GaInLi2Ag4 in Cmmm, at the lattice parameters of Ag4Zn2InGa by PET-OMat-S (machine-learned potential) → lowest optical-branch frequency at the BZ center (negative for an imaginary mode) 43.57 cm^-1